Calculated properties

Task: estimate the PET-OMat-S (machine-learned potential) result for PdAu3Sn6 (space group P3m1) (remark: without LO-TO splitting).
Answer: highest phonon wavenumber at q = 0 (without LO–TO splitting) 152 cm⁻¹

Task: estimate the optB88-vdW result for a neutral Se self-interstitial in La2SeF2Cl2 (space group R-3m) (28-atom cell, from the pure elements) (remark: doubtful: it includes the strain energy of another functional's geometry).
Answer: ΔEf 2.17 eV

Task: estimate the r2SCAN result for S substituting for B (9-fold site) in Fe3B4 (space group Immm) (1 in 20).
Answer: a 2.967 Å, lattice parameter b 2.975 Å, c-axis lattice parameter 12.75 Å, average of the 2 shortest interatomic distances from the doping site 1.956 Å and relative change in mean atomic volume 3.811 %

Q: What does HSE06 give for Pb substituting for Zn in ZnTe (space group P6422) (1 in 12) (remark: doubtful: it includes the strain energy of another functional's geometry)?
A: The energy of substitution is 0.96 eV.

Q: What does r2SCAN give for a neutral Te monovacancy (site 2 of 3) in HfZr2Se3Te3 (space group P3m1) (36-atom cell)?
A: The density of states within about 0.4 eV of the Fermi energy is 0.305 states/eV per atom.

Q: What does r2SCAN give for Sr substituting for Na in double perovskite Cs2NaYbCl6 (1 in 4)?
A: The density of states within about 0.4 eV of the Fermi energy is 0.395 states/eV per atom.

Task: estimate the LDA result for Cu substituting for Ag in Au5Ag (space group P4/mmm) (1 in 4).
Answer: density of states within about 0.4 eV of the Fermi energy 0.285 states/eV per atom

Q: What does vdW-DF-cx give for a neutral Br monovacancy in HgC4N2H4Br2 (space group C2/m) (26-atom cell)?
A: The cell spin magnetic moment is 0.995 μB and the maximum local spin moment is 0.328 μB.

Q: What does MS0 give for Cs2PbBrI3 (space group Immm)?
A: The calculated electronic band gap is 2.00 eV.

Q: What does r2SCAN give for a neutral Cd-on-Zn antisite (site 4 of 5) in CdZn5S2Se4 (space group P3m1) (36-atom cell, from the pure elements)?
A: The ΔEf is 0.36 eV.

Task: estimate the HSE06 result for a neutral Se-on-Si antisite in KLaSiSe4 (space group P21) (28-atom cell).
Answer: calculated widest gap in the density of states around EF 1.803 eV and calculated HOMO-LUMO energy gap ΔEHL 1.803 eV

Task: estimate the PBEsol result for Mo2Si3C5 (space group Imm2).
Answer: cell volume per atom 11.3 Å³/atom